| Crystal | System | Functional | Remark | Result |
|---|---|---|---|---|
| gaseous MoO2F | - | PBE0-D3(BJ) | - | Mo-L bond length (L = F donor atom, central Mo) 1.857 Å; Mo-L bond length (L = O donor atom, central Mo) 1.671 Å; IAO atomic charge at the Mo center 1.58 e; q(Mo) from Bader analysis, central atom 2.29 e |
| gas-phase ligand exchange between MoOF4 and SiH3N(CH3)2 to form MoO(N(CH3)2)F3 and SiH3F | - | ωB97X-D3(BJ) | - | length of the reacting Mo–F bond in the first reactant 1.84 Å; Mo-F Mayer BO (reacting bond, reactant 1) 0.90; Hirshfeld stockholder charge of the first reactant's molybdenum atom 1.13 e; length of the silicon–nitrogen bond that reacts in the second reactant 1.72 Å; Mayer bond order in reactant 2 of the Si–N bond involved in the reaction 1.11; net atomic charge of Si in the second reactant from Hirshfeld analysis 0.34 e |
| activated complex in the gas-phase protolytic reaction between MoF6 and HCOOH that yields Mo(HCOO)F5 and HF | on the singlet potential energy surface | ωB97X-V | - | bond-breaking Mo···F distance 2.85 Å; Mo–F Mayer BO (bond being broken) 0.18; bond-breaking H···O distance 1.64 Å; H–O Mayer BO (bond being broken) 0.11; d(Mo–O) of the forming bond 1.91 Å; Mayer's bond order for the nascent molybdenum-oxygen bond 0.85 |
| MoF6 + BH3 → MoHF5 + BH2F TS (ligand exchange, gas phase) | on the singlet potential energy surface | ωB97X-D3(BJ) | - | bond-breaking Mo···F distance 1.89 Å; Mo–F Mayer BO (bond being broken) 0.69; bond-breaking B···H distance 1.21 Å; B–H Mayer BO (bond being broken) 0.87; d(Mo–H) of the forming bond 2.70 Å; Mayer's bond order for the nascent molybdenum-hydrogen bond 0.12 |
| gas-phase abstraction pathway from MoF6 + SiCl3 to MoF5 + SiCl3F | - | ωB97X-D3(BJ) | - | length of the reacting Mo–F bond in the first reactant 1.82 Å; Mo-F Mayer BO (reacting bond, reactant 1) 0.97; Hirshfeld stockholder charge of the first reactant's molybdenum atom 1.15 e |
| metathesis reaction MoF6 + Si2H6 → MoHF5 + SiH3SiH2F in the gas phase | - | ωB97X-D3(BJ) | - | length of the reacting Mo–F bond in the first reactant 1.82 Å; Mo-F Mayer BO (reacting bond, reactant 1) 0.97; Hirshfeld stockholder charge of the first reactant's molybdenum atom 1.15 e; length of the silicon–hydrogen bond that reacts in the second reactant 1.49 Å; Mayer bond order in reactant 2 of the Si–H bond involved in the reaction 0.95; net atomic charge of the reacting Si in reactant 2 by Hirshfeld partitioning 0.2 e |
| MoOF4 + Al(CH3)3 → MoO(CH3)F3 + Al(CH3)2F TS (ligand exchange, gas phase) | singlet PES, step 2/2 | ωB97X-D3(BJ) | - | distance between the Mo and F atoms whose bond is broken in the reaction 2.40 Å; Mayer bond order for the molybdenum–fluorine bond that undergoes cleavage in the reaction 0.21; distance between the Al and C atoms whose bond is broken in the reaction 2.51 Å; Mayer bond order for the aluminum–carbon bond that undergoes cleavage in the reaction 0.18; Mo–C distance (bond formed in the reaction) 2.19 Å; Mayer bond order of the new Mo–C bond made by the reaction 0.98 |
| gas-phase reaction MoOF4 + HOSiH2OSiH2OH → MoO(OSiH2OSiH2OH)F3 + HF | second reactant: a molecular model of a pair of neighbouring silanols; surface modeled: silica | ωB97X-D3(BJ) | - | length of the reacting Mo–F bond in the first reactant 1.84 Å; Mo-F Mayer BO (reacting bond, reactant 1) 0.90; Hirshfeld stockholder charge of the first reactant's molybdenum atom 1.13 e; H-O distance (shorter reacting bond in the second reactant) 0.96 Å; H-O Mayer bond order (shorter reacting bond in the second reactant) 0.94; H-O distance (longer reacting bond in the second reactant) 0.97 Å |
| reaction of MoOF4 with HI to form MoOF3I and HF in the gas phase | - | ωB97X-D3(BJ) | - | length of the reacting Mo–F bond in the first reactant 1.84 Å; Mo-F Mayer BO (reacting bond, reactant 1) 0.90; Hirshfeld stockholder charge of the first reactant's molybdenum atom 1.13 e; length of the hydrogen–iodine bond that reacts in the second reactant 1.61 Å; Mayer bond order in reactant 2 of the H–I bond involved in the reaction 0.99 |
| MoF6 + (CH3)3CNH2 → Mo((CH3)3CNH)F5 + HF (protonolysis, gas phase) | - | ωB97X-D3(BJ) | - | length of the reacting Mo–F bond in the first reactant 1.82 Å; Mo-F Mayer BO (reacting bond, reactant 1) 0.97; Hirshfeld stockholder charge of the first reactant's molybdenum atom 1.15 e; length of the hydrogen–nitrogen bond that reacts in the second reactant 1.02 Å; Mayer bond order in reactant 2 of the H–N bond involved in the reaction 0.99 |
| the gas-phase reaction MoOF4 + cyclo[NHSiH2NHSiH2] → MoO(cyclo[NSiH2NHSiH2])F3 + HF | second reactant: a molecular model of a silazane ring of two Si; surface modeled: silicon nitride | ωB97X-D3(BJ) | - | length of the reacting Mo–F bond in the first reactant 1.84 Å; Mo-F Mayer BO (reacting bond, reactant 1) 0.90; Hirshfeld stockholder charge of the first reactant's molybdenum atom 1.13 e |
| reaction of MoO2F2 with HCl to form MoO2ClF and HF in the gas phase | - | ωB97X-D3(BJ) | - | length of the reacting Mo–F bond in the first reactant 1.84 Å; Mo-F Mayer BO (reacting bond, reactant 1) 0.82; Hirshfeld stockholder charge of the first reactant's molybdenum atom 1.10 e; length of the hydrogen–chlorine bond that reacts in the second reactant 1.28 Å; Mayer bond order in reactant 2 of the H–Cl bond involved in the reaction 0.99 |
| reactant complex (RC) of MoF6(g) + Si(NH2)(OSiH3)3(g) → Mo(NHSi(OSiH3)3)F5(g) + HF(g) | singlet; second reactant: a molecular model of an amino group on oxide; surface modeled: silicon oxynitride | ωB97X-D3(BJ) | - | distance between the Mo and F atoms whose bond is broken in the reaction 1.86 Å; Mayer bond order for the molybdenum–fluorine bond that undergoes cleavage in the reaction 0.96; distance between the H and N atoms whose bond is broken in the reaction 1.02 Å; Mayer bond order for the hydrogen–nitrogen bond that undergoes cleavage in the reaction 0.91; Mo–N distance (bond formed in the reaction) 2.25 Å; Mayer bond order of the new Mo–N bond made by the reaction 0.62 |
| gaseous MoF2⁻ | sextet, anion of: molybdenum difluoride | ωB97X-D3(BJ) | a ground state's spin is unsure | distance from the molybdenum centre to a ligand fluorine atom 2.052 Å; angle F-Mo-F 180 degrees |
| gas-phase MoOF4···Si(NH2)(OSiH3)3 reactant complex leading to MoO(NHSi(OSiH3)3)F3 + HF | singlet; second reactant: a molecular model of an amino group on oxide; surface modeled: silicon oxynitride | ωB97X-D3(BJ) | - | distance between the Mo and F atoms whose bond is broken in the reaction 1.85 Å; Mayer bond order for the molybdenum–fluorine bond that undergoes cleavage in the reaction 0.91; distance between the H and N atoms whose bond is broken in the reaction 1.02 Å; Mayer bond order for the hydrogen–nitrogen bond that undergoes cleavage in the reaction 0.91; Mo–N distance (bond formed in the reaction) 2.41 Å; Mayer bond order of the new Mo–N bond made by the reaction 0.40 |
| gas-phase silylation reaction MoOF4 + Si2H6 → MoO(SiH3)F3 + SiH3F | - | ωB97X-D3(BJ) | - | length of the reacting Mo–F bond in the first reactant 1.84 Å; Mo-F Mayer BO (reacting bond, reactant 1) 0.90; Hirshfeld stockholder charge of the first reactant's molybdenum atom 1.13 e; r_Si–Si (reacting bond, reactant 2) 2.33 Å; Mayer bond order (MBO) of the second reactant's reacting Si–Si bond 0.95; net atomic charge of the reacting Si in reactant 2 by Hirshfeld partitioning 0.2 e |